Simulation summary

When interstitial nitrogen at the Σ3 (112)[1-10] symmetric tilt GB in IrAl (CsCl structure type) (one segregated atom for every 0.88 nm² of boundary) is calculated with DFT-PBEsol (remark: not checked against measurements), the Δ(2γ_int) per solute atom in the Rice-Wang model, solute at its most stable site on either fracture surface (negative = embrittling) is -0.92 eV.

When wz-Al0.67Sc0.33N with a cation-site Y concentration of 16.7% ((0001) thin film under -2% biaxial strain, one quasirandom Al24Sc16Y8N48 supercell) is calculated with DFT-r2SCAN (remark: the same calculation in r2SCAN+rVV10 missed its lab check), the thickness coupling coefficient kt² is 16.3 %.

When the reaction OH* + EtSH → SEt* + H2O (surface group's replacement) on bixbyite In2O3(111) ALD starting surface with 3.4 bridging hydroxyls (OH) per nm² (1.78 nm² surface cell) is calculated with ωB97M-V//r2SCAN+rVV10 (remark: not checked against measurements; a barrierless path may exist; a higher saddle may lie on the way; the saddle covers only a later part of the step), the energy barrier measured from the start of the path is 0.24 eV, the apparent activation energy (TS relative to the separated reactants) is -0.96 eV, the energy barrier of the reverse surface reaction, from adsorbed products is 0.45 eV and the overall activation energy, largest rise from any state to a later one, with desorption included is 0.73 eV.

When adsorbed CH2CH(CH2)O on Mo(110) is calculated with RPBE//rev-vdW-DF2 (remark: the same calculation in rev-vdW-DF2 missed its lab check), the energy of formation from CH4(g), H2O(g) and H2(g) is 2.97 eV.

When wz-Al0.67Sc0.33N with a cation-site La concentration of 16.7% ((0001) film, -3% biaxial strain, Al24Sc16La8N48 SQS cell, homogeneous polarization switching via the h-BN-like structure) is calculated with r2SCAN+rVV10, the volume per cation site at the transition state is 24.86 Å^3, the c/a ratio in the transition-state geometry is 1.577 and the theoretical bandgap energy (at the transition state) is 2.16 eV.

When heavily doped InGaZnO4 (R3m) in which 1.4×10²¹ beryllium atoms per cm³ replace 11.1% of the zinc atoms (host crystal with unmixed Ga and Zn layers at its undoped r2SCAN lattice constants, regularly spaced neutral dopants, without spin-orbit effects) is calculated with TASK on r2SCAN geometries (remark: the same calculation in HSE06 missed its lab check), the theoretical Eg(doped) − Eg(undoped), taken between host-like band edges is 0.086 eV.

When an O vacancy with one extra H atom near the interface between (001)-oriented bixbyite In2O3 and an amorphous Al2O3 overlayer (1.2 Å into the a-Al2O3 from interface 1) is calculated with DFT-HSE06 (remark: one site in one model; the passivant doesn't stay bonded at the defect; its depth differs with its charge), the total spin moment in charge state +3 is 0.00 μB, the shortest bond length of the H atom, to O, charge state +3 is 0.970 Å and the IAO atomic charge of H for the defect in charge state +3 is 0.39 e.

When [MoO3(H3SiO4)]- in aqueous media (tetrahedral, singlet, ligand bound by 1 O, protonated at O ×3; ligand, in any protonation state: silicate) is calculated with B3LYP-D4/C-PCM with no outer waters, the Mo–O bond distance to the ligand is 1.907 Å and the Mo–O distance (terminal oxo) is 1.736 Å.